First-principles data

1. (111)-oriented L12 trinickel silicide surface, thickness t = 4.0 Å: PET-MAD-S 1.6 (machine-learned potential) γ_surf 2.2 J m⁻²
2. monoclinic ScInNb₂S₄Se₄ [Cm]: rev-vdW-DF2 formation energy per atom -1.0 eV/atom
3. (112̄0)-oriented hexagonal yttrium oxysulfide surface [P3̄m1], thickness t = 5.7 Å: DFT (PBE) mean nearest-neighbor separation 2.315 Å, geometric slab thickness excluding atomic radii 4.048 Å, minimum nearest-neighbour distance 2.151 Å
4. MoGeSi [Pmn21], (100) surface, 6.7 Å film: DFT-LDA γ_surf 2.3 J m⁻²
5. monoclinic Ti₄PtNi₃Si₄ [Pm], point defect Vac_Si× (site 1 of 4), 24-atom supercell, referenced to the pure elements: r2SCAN meta-GGA formation energy 4.0 eV
6. (100)-oriented monoclinic Ag₃Al₄ surface [C2/m], thickness t = 11.4 Å: DFT (PBEsol) N(E) within ~0.2 eV of EF 0.391 states/eV per atom
7. rhombohedral AuBiAsCl [R3m], isolated sheet, 1L: PBE+D3(BJ) (remark: doubtful) workfunction 5.0 eV
8. monoclinic YAlSc₄In₂N₈ [C2/m]: r2SCAN meta-GGA cell volume per atom 12 Å3/atom
9. monoclinic Sb₄Se₃Te₃ [Cm]: r2SCAN+D3(BJ) a-axis lattice constant 20.22 Å, lattice parameter b 4.153 Å, c-axis lattice parameter 7.188 Å, ρ 6.135 g/cm^3, mean nearest-neighbor separation 2.914 Å, angle β between the conventional lattice vectors a and c 96.90 °
10. monoclinic GeSb₂SeTe₃ [Cm], isolated sheet, 1L: DFT-LDA (remark: doubtful) valence band maximum below the vacuum level 4.7 eV
11. monoclinic Pb₅Se₄Te [C2/m], point defect Se_Pb× (site 1 of 3), 30 atoms/cell: DFT (PBEsol) average nearest-neighbor outward relaxation at the defect site -0.059 Å, maximum host-atom displacement 0.329 Å
12. GeSi3C4 [Cm]: PET-OMat-S (machine-learned potential) formation energy per atom 0.4 eV/atom
13. (112̄0)-oriented rhombohedral Zn₅S₃Se₂ surface [R3m], thickness t = 7.7 Å: DFT-LDA valence band maximum below the vacuum level 6.1 eV
14. trigonal Nb₂S₃Se [P3m1], point defect Vac_S× (site 3 of 3), 24-atom supercell, referenced to the pure elements: PET-OMat-S (machine-learned potential) (remark: doubtful: it includes the strain energy of another functional's geometry) formation energy 2.5 eV
15. 2H-cadmium iodide, isolated sheet, 1L: PBE+D3(BJ) mean nearest-neighbor separation 3.004 Å, thickness between the outermost atoms 3.477 Å, a-axis lattice constant 4.244 Å
16. trigonal tin monophosphide (SnP) [P3̄m1], (112̄0) surface plane, thickness t = 8.3 Å: DFT-LDA N(E) within ~0.2 eV of EF 0.183 states/eV per atom
17. TaTi2Se6 [C2/m], sheet, 2 layers: r2SCAN+rVV10 mean nearest-neighbor separation 2.554 Å, thickness between the outermost atoms 9.332 Å, mean interlayer d-spacing 6.171 Å
18. monoclinic magnesium metagermanate (MgGeO₃) [Cm], point defect Ga_Ge (6-fold site), with 25% gallium: DFT (PBEsol) a-axis lattice constant 12.76 Å, lattice parameter b 2.996 Å, c-axis lattice parameter 5.924 Å, average distance from the dopant site to its 6 nearest neighbors 2.035 Å, relative change in volume per atom 1.694 %
19. orthorhombic NaCdSb [Pnma]: r2SCAN meta-GGA a-axis lattice constant 7.990 Å, lattice parameter b 4.741 Å, c-axis lattice parameter 8.532 Å
20. cubic In₄As₃Sb [P4̄3m]: GFN1-xTB (tight binding) cell volume per atom 30 Å3/atom
21. (010)-oriented orthorhombic CaZrSi₂ surface [Amm2], thickness t = 6.1 Å: DFT (PBE) density of states at the Fermi energy 0.703 states/eV per atom
22. Cu3In2AlO6 [C2/m]: DFT (PBEsol) average electron effective mass 0.53 m_0
23. (101̄0)-oriented w-boron nitride surface [P6₃mc], thickness t = 6.6 Å: DFT (PBE) valence band maximum below the vacuum level 5.7 eV
24. (010)-oriented monoclinic Ta₃NbC₄ surface [C2/m], thickness t = 6.3 Å: r2SCAN meta-GGA mean nearest-neighbor separation 2.113 Å, geometric slab thickness excluding atomic radii 4.712 Å, minimum nearest-neighbour distance 2.066 Å
25. hexagonal indium (In) [P6₃/mmc], (0001) surface plane, thickness t = 8.3 Å: revPBE workfunction 3.8 eV [observed: In (tetragonal, I4/mmm): work function = 4.12 eV]
26. AgO [P42/mmc]: r2SCAN meta-GGA N(E) within ~0.4 eV of EF 0.484 states/eV per atom
27. orthorhombic NaLiBaCa₅N₂ [Amm2]: r2SCAN meta-GGA (remark: doubtful: it includes the strain energy of another functional's geometry) mixing enthalpy with respect to P6̄m2 NaLiBa₆N₂ and P6̄m2 NaLiCa₆N₂ 16.44 meV/atom
28. monoclinic silica (SiO₂) [Cc], (010) surface plane, thickness t = 13.2 Å: BLYP+D3(BJ) valence band maximum below the vacuum level 6.3 eV [observed: SiO2 (amorphous): ionisation energy = 9.4 eV]
29. chalcopyrite CuInSe2 [I-42d], Cd substituting for In, 1 in 8: PET-OMat-S (machine-learned potential) energy of substitution 0.1 eV
30. (112̄0)-oriented trigonal Cd₂SeTe surface [P3m1], thickness t = 4.5 Å: HSE06@PBE valence band maximum below the vacuum level 6.2 eV
31. Co2Ag2Al3 [Cm]: EAM (force field) (remark: doubtful: it relaxed to a cell whose proportions differ from the given one's by over 8%) cell volume per atom 15 Å3/atom
32. zinc-blende boron phosphide: DFT (PBE) static dielectric constant κ 9 [observed: static permittivity = 11 (cubic, 298 K)]